{"compound": "glassy InGaZnO₄", "system": "O atom (bonded to 1 In, 2 Ga and 1 Zn; 3.48 Å from the defect) at interstitial H (charge +1; as a hydroxyl; nearest metals Zn at 2.5 Å, In at 2.6 Å, Ga at 3.0 Å, In at 3.0 Å and In at 3.2 Å)", "method": "HSE06 on r²SCAN geometries", "remark": "such values missed their lab check; a learned potential made the glass; includes a lasting rearrangement of the glass", "quadrupole coupling C_Q of ¹⁷O [MHz]": 3.03}